Calculated properties

Crystal, System, Method, Remark, "EB of occupied level 19 (numbered from the HOMO, degenerate levels grouped) [eV]", "EB of occupied level 20 (numbered from the HOMO, degenerate levels grouped) [eV]", "EB of occupied level 21 (numbered from the HOMO, degenerate levels grouped) [eV]", "EB of occupied level 22 (numbered from the HOMO, degenerate levels grouped) [eV]", "EB of occupied level 23 (numbered from the HOMO, degenerate levels grouped) [eV]", "EB of occupied level 24 (numbered from the HOMO, degenerate levels grouped) [eV]"
gaseous TaCl4(OtBu), name: (tert-butoxo)tetrachlorotantalum, G0W0@ωB97X-D3(BJ)//ωB97X-D3(BJ), not checked against measurements, 19.8, 23.3, 24.3, 25.4, 25.6, 31.6
gaseous W(NtBu)2(NMe2)2, name: bis(tert-butylimido)bis(dimethylamido)tungsten (BTBMW), G0W0@ωB97X-D3(BJ)//ωB97X-D3(BJ), not checked against measurements, 17.4, 19.8, 22.1, 22.4, 22.6, 26.3